In2Cd, (001) slab, approx. thickness: 8 Å, orientation: {111} (parent cubic basis), substitution: Sn for outermost In
functional: DFT (PBEsol)
work function: 4.05 eV

cobalt ditelluride (CoTe2), (010) slab, t ≈ 9 Å, outermost Te atoms replaced with Se
functional: DFT (PBE)
work function: 4.97 eV

ferric niobate (FeNbO4) (Cmmm, No. 65), (010) surface plane, 13.4 Å thick film
functional: DFT (PBEsol)
remark: not the ground state
work function: 6.20 eV

NiTiSi2 (Pmmn, No. 59), (100) surface plane, 5.8 Å thick film
functional: DFT (PBE)
work function: 4.67 eV